First-principles data

θ-Al2O3 [C2/m], Si on Al's site next to a vacancy of O, in its lowest form at each charge
functional: HSE06
remark: the supercell may bias an open shell's anisotropy; not checked against measurements
thermodynamic transition level ε(+1/0) relative to the valence band maximum at a hydrostatic volumetric strain of -1.5%: 5.506 eV
thermodynamic transition level ε(+1/0) relative to the valence band maximum at a hydrostatic volumetric strain of +1.5%: 5.486 eV
CTL (+1/0) referenced to the valence band edge, -2% in-plane biaxial strain on (001): 5.486 eV
CTL (+1/0) referenced to the valence band edge, +2% in-plane biaxial strain on (001): 5.482 eV
ε(+1/0) − E$_{VBM}$ under [100] uniaxial stress at -1% strain: 5.481 eV
ε(+1/0) − E$_{VBM}$ under [100] uniaxial stress at +1% strain: 5.516 eV